DFT results

compound; space group; system; functional; calculated Eg [eV]
trigonal In2NiPdPt2Y2; P3m1; 2/2 superlattice; hybrid DFT (HSE06); 0.00
BaCaZn2Bi2H2; Pm; 2 + 2 superlattice; r²SCANh; 1.19
trigonal Mg2PbSe2SnTe2; P3m1; 1/1 superlattice; hybrid DFT (HSE06); 1.47
antiperovskite NTi3Tl; -; -; LAK; 0.00
CrFeIr2; Pmm2; 1 + 1 superlattice; optB88-vdW; 0.00
tetragonal F2MnO; P4/mmm; -; r²SCAN+rVV10; 0.00
GaInSe2; -; nanosheet, 2L, parallel orientation, Se eclipsing Se; r²SCAN+D3(BJ); 1.63
tetragonal InN2Sc; P-4m2; 1/1 superlattice; B1WC; 2.38
1T-MnSe2; P-3m1; -; r²SCAN+rVV10; 0.00
trigonal CoIr4NiSi4; P-3m1; 2/2 superlattice; hybrid DFT (HSE06); 0.00
rhombohedral AuO2Rh; R-3m; -; optB88-vdW; 0.44
Mg4SSe3; I-42m; -; r²SCAN50; 6.20
orthorhombic Pt3Ta2Zn3; Pmm2; 1/1 superlattice; DFT (r2SCAN); 0.00
tetragonal BMoO4; I-4; -; rSCAN; 0.70
cubic KNbO3; -; -; DD-r²SCANH; 3.12
CdI2-type NiO2; -; -; HISS+SOC; 3.01
trigonal AlCu3GaHf2Ni; P3m1; 1/1 superlattice; SCAN; 0.00
tetragonal Al2HfNi2Pd2Ti; P-4m2; 1/1 superlattice; hybrid DFT (HSE06); 0.00
rhombohedral Rh3Ti2Zn3; R-3m; 1/1 superlattice; hybrid DFT (HSE06); 0.00
Ca2In2S5; -; sheet, two layers, parallel, S over a deeper S; evGW0@PBEsol; 2.27
tetragonal BCuHg2Se4; I-4; -; DFT (PBEsol); 0.00
orthorhombic Co3Ir; Imm2; -; TM; 0.00
hexagonal BaO2Sr; P-6m2; 3/3 superlattice; B1WC; 3.86
TiCo2CuAlGa; Pmm2; 1 + 1 superlattice; DFT (PBEsol); 0.00
rhombohedral Co3Ir3Ti2; R-3m; 1/1 superlattice; SOGGA; 0.00
rhombohedral Ni3RuTaTi; R3m; -; HSEsol; 0.00
Co4ZrTiSi4; P4/mmm; 1 + 1 superlattice; DFT (PBEsol); 0.00
S2Sb2Te; -; nanosheet, two monolayers stacked with a 180° twist, sulfur above sulfur; LDA (VWN); 0.91
ZnCrN2; P63mc; -; DFT-LDA; 0.00
Ta2NiRh; P2/m; 2 + 2 superlattice; DFT-LDA; 0.00
monoclinic Bi2O8SbV; P2/c; 2/2 superlattice; DD-RSH-CAM; 4.31
orthorhombic Ca2Co3NiSr2; Pmm2; 1/1 superlattice; DFT (PBEsol); 0.00